Q: What does LAK ΔSCF on r²SCAN geometries give for an O atom (neighbours Ga at 1.90 Å (which has 4 O), Ga at 1.94 Å (5 O), Zn at 2.12 Å (5 O), In at 2.17 Å (6 O)) in low-density a-InGaZnO4 (ρ = 5.53 g/cm³) (no defects, quench #5) (remark: not checked against measurements; a learned potential made the glass)?
A: The core-level O 1s binding-energy shift (relative to its element's mean in the defect-free film) is 0.07 eV.